Simulation summary

compound	space group	system	functional	remark	result
orthorhombic Al₂GaN₃	Imm2	at p = 5 GPa	DFT (PBEsol)	without LO-TO splitting	maximum zone-center phonon frequency (no LO-TO splitting) 737 cm⁻¹
Cs2HgClBr3	Immm	+1% biaxial strain in the (100) plane	r²SCAN+rVV10+SOC	-	strain-induced change in total energy 0.847 meV per atom; average in-plane stress (tensile positive) 0.358 GPa